Task: estimate the DFT (PBEsol) result for the (010) surface plane of Ag3Ba2NaTe9Y3 [Cmcm, orthorhombic].
Answer: surface energy 0.3 J/m²

Q: What does r2SCAN meta-GGA give for the (21-30) surface plane of Al9BaCo2 [P6/mmm, hexagonal] (nonmagnetic calculation)?
A: The surface energy is 1.5 J/m².

Q: What does r2SCAN meta-GGA give for the (10-1) surface plane of Ni2O8PtRh [P2/m, monoclinic]?
A: The surface energy is 0.7 J/m².

Q: What does r2SCAN+rVV10 give for the (010) surface plane of F7Nb3 [Cmce, orthorhombic]?
A: The surface energy is 0.3 J/m².

Task: estimate the r2SCAN meta-GGA result for the (211) surface of rock-salt CrN [Fm-3m].
Answer: surface energy 3.1 J/m²

Q: What does r2SCAN meta-GGA give for the (010) surface of CuV2O6 [P-1]?
A: The surface energy is 0.2 J/m².

Task: estimate the r2SCAN meta-GGA result for the (001) surface of SrSi7P10 [P1] (remark: may be polar).
Answer: surface energy 0.8 J/m²

Q: What does r2SCAN meta-GGA give for the (110) surface of ScZr2N4 [I-42d]?
A: The surface energy is 1.0 J/m².

Q: What does r2SCAN meta-GGA give for the (01-15) surface of VB2 [R-3m]?
A: The surface energy is 2.9 J/m².

Q: What does r2SCAN meta-GGA give for the (111) surface plane of L12 Co3Ta?
A: The surface energy is 2.6 J/m².

Q: What does r2SCAN+U give for the (0001) surface plane of Al2Ni8O11 [P-3m1, trigonal]?
A: The surface energy is 0.1 J/m².

Q: What does r2SCAN+U give for the (100) surface of Co2O3 [Pbcn] (no spin)?
A: The surface energy is 1.6 J/m².